First-principles data

Co2GaGe2 [P-3m1]; r2SCAN; atomic volume: 13.4 Å3/atom
Li2CoO3 [C2/m, #12]; r2SCAN+U; atomic volume: 8.0 Å3/atom
HfNb4O8 [P63/mmc]; r2SCAN; atomic volume: 12.1 Å3/atom
RbGeOF [Pna21]; HSE06; atomic volume: 23.5 Å3/atom
GaNb2O5 [P-1, #2]; r2SCAN; atomic volume: 16.7 Å3/atom
PtAlTe [P21/c]; r2SCAN+rVV10; atomic volume: 20.8 Å3/atom
CuNi3O5 [Cm]; r2SCAN; atomic volume: 9.7 Å3/atom
SrCa2SbBO3 [P6_3/mmc, #194]; r2SCAN; atomic volume: 19.3 Å3/atom
K12BaY13BiS25 [P1, #1]; r2SCAN; atomic volume: 26.4 Å3/atom
Ca2MgGeS4 [P3m1]; r2SCAN; atomic volume: 21.4 Å3/atom
La2OTe2 [P2_1/c, #14]; r2SCAN; atomic volume: 29.4 Å3/atom
LiAgF4 [C2/c, #15]; r2SCAN+rVV10; atomic volume: 11.6 Å3/atom